DFT results

| crystal | space group | method | result |
|---|---|---|---|
| Sn2Sb2Se5 | Pnma | r²SCAN | ρ_calc 5.61 g/cm³; ΔE vs. competing phases 20 meV/atom; energy of cohesion 3.04 eV atom⁻¹ |
| Ta₂NbSe₂S₄ | Cm, No. 8 | optB88-vdW | ρ_calc 6.57 g/cm³; ΔE vs. competing phases 16 meV/atom; total density of states (TDOS) at EF 0.89 per eV per atom |